When a neutral P-on-Nb antisite (site 2 of 5) in Ta3Nb5P8 (Cm) (32-atom cell, from the pure elements) is calculated with HSE06 (remark: doubtful: it includes the strain energy of another functional's geometry), the defect formation energy is 5.09 eV. We ran HSE06 on the (11-20) surface of Hg3ZnSe2Te2 (R3m) (4.4 Å film) and found that its calculated band gap is 2.19 eV. When ordered In0.875Ga0.125Se (No. 8) is calculated with rVV10, the volume is 30.0 Å³ per atom. We ran r2SCAN on Sn2AgCu5Sb2 (No. 6) and found that its energy of formation is 0.14 eV per atom. When a neutral vacant H site (12-fold site) in PtSr2H4 (No. 139) (calculated in a cell of 35 atoms) is calculated with PBEsol, the calculated widest gap near the Fermi level is 1.039 eV and the calculated gap between filled and empty levels is 0.000 eV. We ran PBEsol on a neutral vacant Zn site in ZnMg2O3 (No. 164) (relative to the pure elements, supercell of 24 atoms) and found that its defect formation energy is 5.43 eV. When CoIr2Mo (No. 139) is calculated with PBEsol, the density of states within about 0.4 eV of the Fermi level is 0.941 states/eV per atom, the spin polarisation near the Fermi level is -12.04 % and the largest spin moment on one atom is 1.054 μB. We ran r2SCAN+SOC on the (010) surface plane of AlGa2NAs2 (No. 8) (film thickness 5.6 Å) and found that its electron affinity is 4.41 eV. When the (110) surface plane of B4CO4 (No. 82) (film thickness 12.1 Å) is calculated with r2SCAN+D4, the ionization potential is 7.22 eV. When the (001) surface plane of Ni2PtCo3 (No. 141) (film thickness 10.5 Å) is calculated with PBEsol+DMFT, the largest lasting moment of a d shell in the paramagnet is 1.752 μB and the largest instantaneous moment of a d shell is 1.924 μB. When Sc6As3PS2 (C2/m) is calculated with HSE06, the density of states within about 0.4 eV of the Fermi level is 0.246 states/eV per atom. We ran PBEsol on Ni3Ta2 (No. 129) and found that its density of states within about 0.2 eV of the Fermi level is 0.491 states/eV per atom.